Calculated properties

LAK on r²SCAN geometries run on amorphous phase of InGaZnO4 (3 K/ps quench), In atom (bonded to 6 O; to 5 O without the defect; 2.60 Å from the defect) at an O vacancy holding two H (charge +2; as one H on metal and a hydroxyl; the missing O was bonded to 2 In and 1 Ga; nearest metals Ga at 1.9 Å, In at 2.0 Å, In at 2.3 Å, Ga at 3.3 Å and Zn at 3.6 Å) (remark: such values missed their lab check, which had only other elements; a learned potential made the glass) finished: ¹¹⁵In nuclear quadrupole coupling constant (C_Q) = 114 MHz